MS2 predicts that a V_Al× center (site 2 of 4) in Ta2NbAl9 (C2/m) (24 atoms/cell) has a N(E) within ~0.4 eV of EF of 0.366 states/eV per atom.
GGA-PBE gives a V_N× center (next to 6 Ti) in ordered Hf0.2Ti0.8N (C2/m) (30 atoms/cell) a N(E) within ~0.4 eV of EF of 0.440 states/eV per atom.
GGA-PBEsol predicts that a V_B× center (site 1 of 3) in hP12-tungsten diboride (48 atoms/cell) has a N(E) within ~0.4 eV of EF of 0.297 states/eV per atom.
optB88-vdW gives Sn substituting for Al (site 2 of 6) in Ru4IrCu3Al6 (Amm2) (8.33% Sn) a N(E) within ~0.4 eV of EF of 0.492 states/eV per atom.
r²SCAN gives Pt5Cu3Al2 (C2/m) a N(E) within ~0.4 eV of EF of 0.461 states/eV per atom.
GGA-PBE predicts that Sb substituting for W in δ-WN (P-6m2) (25% Sb) has a N(E) within ~0.4 eV of EF of 0.373 states/eV per atom.
LAK predicts that AgC (P6_3/mmc) has a N(E) within ~0.4 eV of EF of 0.264 states/eV per atom.
GGA-PBEsol predicts that a N_C× center in Nb5C2N3 (P-6m2) (40 atoms/cell) has a N(E) within ~0.4 eV of EF of 0.396 states/eV per atom.
GGA-PBEsol gives HfZr2CN2 (P3m1) a N(E) within ~0.4 eV of EF of 0.280 states/eV per atom.
GGA-PBE gives a N_C center (site 5 of 6) in TaSiC2 (P3m1) (1 of 18 replaced) a N(E) within ~0.4 eV of EF of 0.322 states/eV per atom.
GGA-PBEsol predicts that ordered Sn0.25Ge0.375Si0.375 (R3m) has a N(E) within ~0.4 eV of EF of 0.083 states/eV per atom.
GGA-PBE predicts that LaCrAsS (P4/nmm) has a N(E) within ~0.4 eV of EF of 0.252 states/eV per atom and a maximum local spin moment of 3.563 μB.